DFT results

- 3C-CSi (F-43m), substitutional bismuth on the carbon site: r2SCAN with HSE06 band edges + a hydrogenic model with r2SCAN's band mass (remark: spin-orbit coupling matters here, and is left out; this method missed its lab check) (0/+1) level relative to the valence band maximum 2.19 eV, donor ionization energy (0/+1) 0.04 eV
- monoclinic HfO2 (P21/c), complex of interstitial hydrogen and substitutional zirconium on the hafnium site, spin magnetic moments of 0 and 1 μB in charge states +1 and 0, respectively: r2SCAN (remark: one charge is never the lowest (negative U); this method missed its lab check) (0/+1) level relative to the valence band maximum 4.31 eV, donor ionization energy (0/+1) 0.28 eV
- β-N4Si3, complex of substitutional phosphorus on the silicon site and substitutional boron on the silicon site, most stable configuration of each charge state: r2SCAN (remark: the pair may not be bound; its two charges lie on unlike sites or axes; not checked against measurements) (-2/0) level relative to the valence band maximum 3.73 eV, shift per unit pressure of the (0/-2) defect level measured from the valence band edge, E_T − E_V 18 meV/GPa, d(E_C − E_T)/dp, 0/-2 level -3 meV/GPa
- Nb-on-Mo substitutional defect in suspended monolayer 2H-MoS2 subjected to 4% equibiaxial tension: r2SCAN+rVV10 (remark: such values missed their lab check) (0/+1) level relative to the valence band maximum -0.26 eV, donor ionization energy (0/+1) 1.14 eV, position of the +1/0 defect transition level relative to E_vac -6.17 eV, acceptor ionization energy (-1/0) 0.45 eV, (-1/0) level's depth below the conduction band minimum 0.43 eV, position of the 0/-1 defect transition level relative to E_vac -5.46 eV
- W on Se's site in free-standing monolayer WSe2 (2H) under 2% biaxial tension: r2SCAN+rVV10 (remark: such values missed their lab check) acceptor ionization energy (-1/0) 1.25 eV, (-1/0) level's depth below the conduction band minimum 0.21 eV, position of the 0/-1 defect transition level relative to E_vac -4.19 eV